First-principles data

With HSE06 ΔSCF on r2SCAN+rVV10 geometries, we obtain for a Hf atom (in ClHf; bonded to Cl, and to 4 O of the surface) of the adsorbed product of the step O-H* + (O)2HfCl2* → (O)3HfCl* + HCl (earlier: HfCl4 binds at O-H and loses Cl as HCl, then the grafted group loses Cl as HCl to another O-H) on monoclinic HfO2(001) hydroxylated to 7.6 bridged OH groups/nm² (surface coverage 0.95 nm⁻²) (remark: not checked against measurements; the product may have lower forms; less sure for a transition metal in a compound) a ΔBE(Hf 4f7/2) vs. gas-phase HfCl4 (reference Hf bonded to 4 Cl) of -3.23 eV.

With r2SCAN ΔSCF on r2SCAN+rVV10 geometries, we obtain for a Hf atom (bonded to 4 N, and to O of the surface) of intact adsorbed Hf(NEtMe)4 on OH- and H-passivated Si(100)-2×1 (one of each per dimer, OH lining one side of the row and H the other) (surface coverage 0.42 nm⁻²) (remark: not checked against measurements; the surface is metastable, as it has a lower form; at best metastable, as a reacted form is lower; less sure for a transition metal in a compound) a Hf 4f7/2 core-level shift with respect to Hf bound to 4 N in gas-phase TEMAH of -0.19 eV, an initial-state contribution to the Hf 4f7/2 core-level shift relative to Hf bonded to 4 N in gaseous Hf(NEtMe)4 of 0.76 eV and a final-state effect on the Hf 4f7/2 core-level binding-energy shift relative to Hf bonded to 4 N in gas-phase tetrakis(ethylmethylamido)hafnium (TEMAH) of -0.95 eV.

Calculations on a Hf atom (in a molecule with no bond to the surface; bonded to 4 O) of intact adsorbed Hf(OtBu)4 on NH2- and NH-covered beta-phase Si3N4(0001) (6.0 and 6.0 per nm², respectively) (surface coverage 0.67 nm⁻²) with r2SCAN ΔSCF on r2SCAN+rVV10 geometries (remark: not checked against measurements; less sure for a transition metal in a compound) yield a core-level Hf 4f7/2 binding-energy shift (relative to Hf bonded to 4 O in gaseous Hf(OtBu)4) of -0.36 eV, an initial-state part of the Hf 4f7/2 shift (relative to Hf bonded to 4 O in gaseous Hf(OtBu)4) of 0.31 eV and a final-state (screening) part of the Hf 4f7/2 shift (relative to Hf bonded to 4 O in gaseous Hf(OtBu)4) of -0.67 eV.

With PBEsol ΔSCF on r2SCAN+rVV10 geometries, we obtain for a Hf atom (bonded to 4 Cl, and to C of the surface) of intact adsorbed HfCl4 on bare (100) face of diamond, reconstructed 2×1 with symmetric dimers (surface coverage 0.99 nm⁻²) (remark: not checked against measurements; a lower magnetic state wasn't used; less sure, as electrons probably drifted into a level that the hole pulls down; less sure for a transition metal in a compound) a ΔBE(Hf 4f7/2) vs. gas-phase HfCl4 (reference Hf bonded to 4 Cl) of -1.73 eV.

Calculations on a Hf atom (bonded to 4 O, and to Ru of the surface) of intact adsorbed Hf(OEt)4 on clean (0001) surface of ruthenium (surface coverage 0.63 nm⁻²) with r2SCAN ΔSCF on r2SCAN+rVV10 geometries (remark: not checked against measurements; less sure for a transition metal in a compound) yield a core-level Hf 4f7/2 binding-energy shift (relative to Hf bonded to 4 O in gaseous Hf(OEt)4, after adding the adsorbate-free surface's work function) of -1.07 eV, an initial-state part of the Hf 4f7/2 shift (relative to Hf bonded to 4 O in gaseous Hf(OEt)4, after adding the adsorbate-free surface's work function) of 1.59 eV and a final-state (screening) part of the Hf 4f7/2 shift (relative to Hf bonded to 4 O in gaseous Hf(OEt)4, after adding the adsorbate-free surface's work function) of -2.66 eV.